{"formula": "KCN", "sg": "Pmmn", "xc": "HSE", "formation energy from the elements [eV/atom]": -0.3, "lab value": "KCN (Fm-3m): formation enthalpy = -113 kJ/mol (298 K)"}
{"formula": "Nb6InS8", "sg": "P3, no. 143", "xc": "PET-OMat-S (machine-learned potential)", "formation energy from the elements [eV/atom]": -1.0}
{"formula": "TaPd5Zn4", "sg": "P4/mmm, no. 123", "xc": "r²SCAN+SOC", "remark": "doubtful: it includes the strain energy of another functional's geometry", "formation energy from the elements [eV/atom]": -0.5}
{"formula": "RbLiBr2", "sg": "P4/nmm", "case": "(100) surface, 10.0 Å film", "xc": "HSE", "calculated lowest direct band-gap energy E_dir [eV]": 5.424}
{"formula": "BaGa3Al4", "sg": "P4/mmm, no. 123", "case": "substitutional silicon on the gallium site (SiGa) (8-fold site), 1 of 24 replaced", "xc": "GGA-PBEsol", "density of states within about 0.4 eV of the Fermi energy [states/eV per atom]": 0.242}
{"formula": "GaAl2P2Sb", "sg": "Cm, no. 8", "case": "(010) surface, 10.0 Å thick", "xc": "optB86b-vdW", "remark": "doubtful: it includes the strain energy of another functional's geometry", "specific surface energy [J/m^2]": 0.8}
{"formula": "Cs3Ag2Cl3Br2", "sg": "Fmmm", "case": "Te substituting for Cl (next to 6 Cs), 1 in 9", "xc": "r²SCAN", "lattice parameter along the a axis [Å]": 7.405, "lattice parameter b [Å]": 7.410, "length of lattice vector c [Å]": 27.57, "mean dopant-site bond length (CN = 6) [Å]": 3.861, "lattice volume change on a per-atom basis [%]": 1.551}
{"formula": "PbCdSeTe", "sg": "P1, no. 1", "case": "substitutional aluminum on the lead site (AlPb) (next to 3 Se), 1 of 9 replaced", "xc": "rVV10", "lattice parameter along the a axis [Å]": 4.554, "lattice parameter b [Å]": 10.21, "length of lattice vector c [Å]": 9.986, "mean dopant-site bond length (CN = 3) [Å]": 2.381, "lattice volume change on a per-atom basis [%]": 1.155}
{"formula": "CoPdNi2", "sg": "P-6m2, no. 187", "case": "(11-20) surface, 3.8 Å thick", "xc": "HSE", "remark": "doubtful: it includes the strain energy of another functional's geometry", "specific surface energy [J/m^2]": 1.3}
{"formula": "Ta4CuTe4Se4", "sg": "I-4m2, no. 119", "case": "neutral copper self-interstitial (Cu_i), pure-element reservoirs, 26-atom supercell", "xc": "r²SCAN", "energy of formation [eV]": 0.2}
{"formula": "CsMnBr3", "sg": "P63/mmc", "case": "(10-10) surface, 19.6 Å film", "xc": "HISS", "remark": "not the ground state", "calculated band gap [eV]": 4.8}
{"formula": "Au7GaSn2Sb2", "sg": "I4/mmm, no. 139", "case": "neutral antisite tin on the gold sublattice (SnAu) (12-fold site), 24-atom supercell", "xc": "r²SCAN", "density of states within about 0.4 eV of the Fermi energy [states/eV per atom]": 0.452}
{"formula": "Ba3CuIn", "sg": "C2/m, no. 12", "case": "(110) surface, 8.4 Å thick", "xc": "GGA-PBEsol", "density of states within about 0.2 eV of the Fermi energy [states/eV per atom]": 1.091}
{"formula": "MoAlB4", "sg": "Immm, no. 71", "case": "substitutional fluorine on the boron site (FB), 1 of 16 replaced", "xc": "r²SCAN+SOC", "density of states within about 0.4 eV of the Fermi energy [states/eV per atom]": 0.245}
{"formula": "MgCu5", "sg": "C2/m, no. 12", "case": "(100) surface, 11.6 Å thick", "xc": "WC", "remark": "doubtful: it includes the strain energy of another functional's geometry", "specific surface energy [J/m^2]": 2.2}
{"formula": "Sc3MoO6", "sg": "R-3", "xc": "HSE", "lattice parameter along the a axis [Å]": 8.889, "length of lattice vector c [Å]": 10.46}
{"formula": "MgAl2Se3S", "sg": "Cm, no. 8", "xc": "HSE", "calculated band gap [eV]": 3.1}
{"formula": "Ge6S3Se2Te", "sg": "Cm, no. 8", "case": "neutral antisite selenium on the germanium sublattice (SeGe) (next to 4 S, 1 Se and 1 Te), 36-atom supercell", "xc": "GGA-PBEsol", "mean outward displacement of first-shell atoms from the defect site [Å]": 0.206, "maximum atomic displacement in the host lattice [Å]": 0.536}
{"formula": "InGaPSb", "sg": "Pmm2", "case": "(100) surface, 18.9 Å film", "xc": "rev-vdW-DF2", "EA [eV]": 4.3}
{"formula": "MoCu", "sg": "P4/mmm, no. 123", "case": "(101) surface, 8.7 Å thick", "xc": "PET-OMAD-S (machine-learned potential)", "specific surface energy [J/m^2]": 2.2}
{"formula": "LaYSi2", "sg": "Amm2, no. 38", "xc": "HSE", "incompressibility [GPa]": 79}
{"formula": "Fe4Cu2Al3Ga3", "sg": "I4/mmm, no. 139", "xc": "SevenNet-0 (machine-learned potential)", "remark": "doubtful: it relaxed to a cell whose proportions differ from the given one's by over 8%", "formation energy from the elements [eV/atom]": -0.2}
{"formula": "CdZnGeO4", "sg": "Cmcm, no. 63", "case": "neutral vacant oxygen site (VO) (4-fold site), pure-element reservoirs, 28-atom supercell", "xc": "HSE", "energy of formation [eV]": 3.8}
{"formula": "Pb5CdSe3Te3", "sg": "P3m1, no. 156", "case": "substitutional sulfur on the tellurium site (STe) (site 3 of 3), 1 of 12 replaced", "xc": "GGA-PBEsol", "substitutional energy [eV]": -0.2}
{"formula": "In3Se4", "sg": "C2/m", "case": "(110) surface, 11.4 Å film", "xc": "r²SCAN+SOC", "density of states within about 0.2 eV of the Fermi energy [states/eV per atom]": 0.237}
{"formula": "Ca6S5", "sg": "C2/m, no. 12", "case": "(010) surface, 11.9 Å thick", "xc": "HISS", "calculated band gap [eV]": 1.6}
{"formula": "MgZnSeTe", "sg": "R3m", "case": "As substituting for Se, 1 in 7", "xc": "LAK", "remark": "doubtful: it includes the strain energy of another functional's geometry", "substitutional energy [eV]": 2.8}
{"formula": "HfZrCS", "sg": "R3m, no. 160", "case": "(11-20) surface, 8.4 Å thick", "xc": "r²SCAN+rVV10", "electron work function [eV]": 3.6}
{"formula": "Co2Cu2Al", "sg": "R-3m", "xc": "GGA-PBEsol", "remark": "without LO-TO splitting", "highest-frequency Γ mode without LO–TO splitting [cm⁻¹]": 403}
{"formula": "ScTi4Rh5", "sg": "P4/mmm, no. 123", "case": "neutral vacant titanium site (VTi) (14-fold site), pure-element reservoirs, 40-atom supercell", "xc": "r²SCAN-L", "remark": "doubtful: it includes the strain energy of another functional's geometry", "energy of formation [eV]": 1.4}
{"formula": "Au2Cu", "sg": "I4/mmm, no. 139", "case": "substitutional nickel on the gold site (NiAu), 1 of 18 replaced", "xc": "MACE-MPA-0 (machine-learned potential)", "substitutional energy [eV]": 0.4}
{"formula": "PdCo3SiGe3", "sg": "Cm, no. 8", "case": "substitutional platinum on the palladium site (PtPd), 1 of 4 replaced", "xc": "GGA-PBEsol", "density of states within about 0.4 eV of the Fermi energy [states/eV per atom]": 0.566}